| compound | space group | case | theory | remark | result |
|---|---|---|---|---|---|
| cubic LiAlC | F-43m, #216 | - | an optimally tuned hybrid (PBE-based) | - | calculated excess of the least direct gap over the band gap, by the optimally tuned hybrid 2.84 eV; tuned share of exact exchange at short range 22.3 %; spread of the Wannier function that it's tuned on 2.20 Å² |
| monoclinic Co<sub>2</sub>GeAs<sub>5</sub> | C2/m, #12 | - | DFT-r2SCAN | - | formation energy -0.19 eV per atom |
| hexagonal ThCu<sub>2</sub>Zn<sub>3</sub> | P6/mmm, #191 | - | DFT-r2SCAN | - | shear modulus 57 GPa; Young's modulus 146 GPa |
| CoGa3O6 | P21/m | - | DFT-r2SCAN | - | net magnetic moment 0.00 μB per atom |
| CsSc4Ir12Zn2Ge2 | I4/mmm | - | DFT-r2SCAN | - | formation energy -0.55 eV per atom |
| rhombohedral Ni<sub>6</sub>V<sub>2</sub>W<sub>2</sub>O<sub>17</sub> | R32, #155 | - | r²SCAN+U+rVV10 | - | volume 11.5 Å³ per atom |
| triclinic LiScHf<sub>4</sub>Zr<sub>15</sub>O<sub>39</sub> | P1, #1 | (010) surface | DFT-r2SCAN | may be polar | surface energy 1.34 J/m² |
| tetragonal Hf<sub>3</sub>Re<sub>2</sub>In | P4/mmm, #123 | - | DFT-r2SCAN | - | net magnetic moment 0.00 μB per atom |
| B2 ScRh | Pm-3m, #221 | (110) surface, sites: 2 | the study of adsorption in the RPA (on RPBE's orbitals and structures) | - | energy of CO on one atom less that at its best other site, in the RPA -0.21 eV |
| tetragonal Ir<sub>3</sub>PtZnGa<sub>3</sub> | P4mm, #99 | - | DFT-r2SCAN | - | formation energy -0.46 eV per atom |
| triclinic BiMo<sub>2</sub>O<sub>7</sub>F | P-1, #2 | - | r²SCAN+rVV10 | - | net magnetic moment 0.00 μB per atom |
| triclinic Ba<sub>2</sub>LaReO<sub>6</sub> | P-1, #2 | - | DFT-r2SCAN | - | shear modulus 28 GPa; Young's modulus 78 GPa |